DFT results

formula, space group, system, method, ionization potential [eV]
Ga7AlAs8, "F-43m, No. 216", "(110) facet, Ga3AlAs4 termination above Ga4As4, from the bulk band edges", HSE06, 5.35
Ag3(NO3)2(N3), "Cmc21, No. 36", "(010) facet, 2 O termination above Ag, from the bulk band edges", HSE06, 6.62